SrMnPdAs2 in I-4m2, no. 119, (100) surface plane, 4.2-Å-thick slab / LDA+SOC / net magnetic moment μ 0.60 Bohr magnetons per atom
Ba2PdPH in P21/m, no. 11, (010) surface plane, 8.8-Å-thick slab / N12-SX / E_vac − E_CBM 1.15 eV
ScSbO4 in P21/c, no. 14, (001) surface plane, 5.3-Å-thick slab / r2SCAN+D3(BJ) / calculated Eg^dir 2.821 eV
TiPt2Al4 in R-3m, no. 166, (11-20) surface plane, 10.7-Å-thick slab / HSE12s (remark: doubtful: it includes the strain energy of another functional's geometry) / specific surface energy 1.67 J/m^2
Cd3SSe2 in Cc, (010) surface, 19.1 Å film / r²SCAN / calculated Eg^dir 1.483 eV
SnGe2Si13 in Cm, neutral Ge vacancy (next to 1 Ge, 2 Si and 1 Sn), 32-atom cell / HSE / calculated energy gap between occupied and unoccupied states 0.000 eV
Nb2Co2GaSb in I-42d, no. 122 / PBE0 / calculated largest energy gap near the Fermi level 1.931 eV / calculated energy gap between occupied and unoccupied states 1.931 eV
Si2Te2I in P-1, no. 2, 2D form, N = 4 layers / HSE06+D3 / valence band maximum below the vacuum level 5.31 eV
ZrAuAl2 in Cmcm, no. 63, (001) surface plane, 13.4-Å-thick slab / HISS / calculated band gap 0.00 eV
Zr3RuLiZn in I4/mmm / PET-OMAD-S (machine-learned potential) / formation energy -0.21 eV per atom
Ge4C in C2/m, no. 12 / r²SCAN / transverse wave speed cT in a polycrystalline solid 3.639 km s⁻¹ / ΘD (elastic) 456.0 K
Pd5AgZn4 in P4/mmm / r²SCAN / unit-cell parameter a 2.913 Å / lattice parameter c 16.89 Å / mass per unit volume 10.44 g/cc / average nearest-neighbor distance ⟨dNN⟩ 2.631 Å / minimum nearest-neighbour distance 2.578 Å
AgPbSeF in P4/nmm, no. 129, (100) surface plane, 12.3-Å-thick slab / MS1 (remark: doubtful: it includes the strain energy of another functional's geometry) / specific surface energy 0.33 J/m^2
Nb2In in I4/mmm, no. 139, substitutional tantalum on the niobium site, 1/18 substitution / MACE-MPA-0 (machine-learned potential) / substitution energy E_sub 0.15 eV
Ni5Cu in P4/mmm, no. 123, (110) surface plane, 3.5-Å-thick slab / HSE12s (remark: doubtful: it includes the strain energy of another functional's geometry) / specific surface energy 0.81 J/m^2
MnFeAu4Zn2 in P4/mmm, no. 123 / LDA / net magnetic moment μ 0.84 Bohr magnetons per atom
CsLi3Ta3NbS12 in R-3, no. 148 / GGA-PBEsol / formation energy -1.00 eV per atom
Pd4Ni2Ge2Si in Amm2, no. 38, substitutional gold on the palladium site (site 1 of 3), 1/16 substitution / r2SCAN+rVV10+SOC / density of states within about 0.4 eV of the Fermi energy 0.235 states/eV per atom
ScZrIn in P63/mmc / GGA-PBEsol / single-crystal elastic constant C44 50.13 GPa / VRH Poisson's ratio 0.283 / polycrystalline P-wave velocity 4.844 km s⁻¹ / transverse wave speed cT in a polycrystalline solid 2.664 km s⁻¹ / ΘD (elastic) 316.7 K
LaPd2Al2 in P4/nmm, no. 129, substitutional silver on the palladium site (4-fold site), 1/16 substitution / GGA-PBEsol / density of states within about 0.4 eV of the Fermi energy 0.731 states/eV per atom
ZrSn3S5Se3 in P3m1, no. 156, substitutional nitrogen on the sulfur site (site 3 of 5), 1/15 substitution / rVV10 / substitution energy E_sub 1.74 eV
gray antimony (Sb), substitutional zirconium impurity, 1/54 substitution / r²SCAN / density of states within about 0.4 eV of the Fermi energy 0.285 states/eV per atom
Ta2Mo2CN3 in P3m1 / GGA-PBEsol / density of states within about 0.4 eV of the Fermi energy 0.318 states/eV per atom
ScPb2BiO6 in P21/c, no. 14, (010) surface plane, 5.8-Å-thick slab / N12 / E_vac − E_CBM 3.25 eV
Pt5Sn in C2/m, no. 12 / r²SCAN / unit-cell parameter a 8.750 Å / cell length b 4.060 Å / lattice parameter c 5.633 Å / mass per unit volume 18.96 g/cc / average nearest-neighbor distance ⟨dNN⟩ 2.790 Å / β (conventional cell) 106.7 degrees
RuCo2Cu in I-4m2, no. 119 / rev-vdW-DF2 / net magnetic moment μ 1.11 Bohr magnetons per atom
Sc2InGa4AlAs8 in Pm, no. 6 / PET-OMat-S (machine-learned potential) / compression modulus 55 GPa
In3Al2As2Sb3 in Cm, no. 8, substitutional mercury on the aluminum site (site 2 of 2), 1/6 substitution / LDA (remark: doubtful: it includes the strain energy of another functional's geometry) / substitution energy E_sub 0.67 eV
CaCu2As2 in P-3m1, no. 164, substitutional silicon on the arsenic site, 1/18 substitution / LDA (remark: doubtful: it includes the strain energy of another functional's geometry) / substitution energy E_sub 0.91 eV
Ta3MoSi2 in Fmm2, no. 42 / GGA-PBEsol / lowest optical-branch frequency at the BZ center (negative for an imaginary mode) 116.0 cm-1
NbSn2 in I4/mmm, no. 139, (100) surface plane, 9.1-Å-thick slab / LDA (remark: doubtful: it includes the strain energy of another functional's geometry) / specific surface energy 1.78 J/m^2
Hg2AlIn7Sb8Te2 in Pm, no. 6 / PET-OMAD-S (machine-learned potential) / formation energy -0.09 eV per atom